## monoclinic RhI2Cl (space group C2/m, monoclinic)
r2SCAN+rVV10, averaged at 300 K results
average hole effective mass: 2.17 mₑ

## monoclinic CdSb2O4 (space group C2/m, monoclinic)
DD-r2SCANH with spin-orbit coupling results
computed electronic band gap: 4.01 eV

## hexagonal Ta2N (space group P-31m, trigonal)
r2SCAN meta-GGA results
e-ph-limited resistivity at 300 K, minimised over current direction: 18.89 μΩ-cm

## tetragonal CaMgSi2P4 (space group I-4, tetragonal)
r2SCAN+rVV10 results
heat of formation: -0.61 eV/atom

## hexagonal CaCdPI (space group P63mc, hexagonal), gap: HSE06, wavelength: 589, thickness: 500
r2SCAN with independent particles and HSE06's gap, at 589 nm results
index of refraction at λ = 589 nm (if hν is below the direct bandgap): 2.80
birefringence at 589 nm (if below the direct band gap): 0.258

## L12 Pd3Au
PBEsol with the coupling to phonons results
Sommerfeld constant γ: 15.70 mJ/(mol K²)

## monoclinic ZrS3 (space group P21/m, monoclinic)
r2SCAN meta-GGA results
static dielectric constant κ: 9.8

## orthorhombic LaCd2 (space group Imma, orthorhombic)
r2SCAN meta-GGA results
cell volume per atom: 27.4 Å3/atom